- K₇NbAs₄ in No. 31, neutral Va_K center (11-fold site), 24-atom cell, μ_i = μ_i(pure element): LDA (remark: doubtful: it includes the strain energy of another functional's geometry) E_form 1.44 eV
- ZrTi₂TaGe₂ in No. 99, neutral Va_Ta center, 24-atom cell, μ_i = μ_i(pure element): BEEF-vdW (remark: doubtful: it includes the strain energy of another functional's geometry) E_form 2.70 eV
- Zr₂TaSe₅Te in No. 1, neutral Va_Se center (site 4 of 5), 36-atom cell, μ_i = μ_i(pure element): HSE06+D3(BJ) (remark: doubtful: it includes the strain energy of another functional's geometry) E_form 3.28 eV
- Pt₃Cu₂ in No. 83, neutral Va_Cu center, Pt-rich limit, 30-atom supercell: TM (remark: doubtful: it includes the strain energy of another functional's geometry) E_form 1.58 eV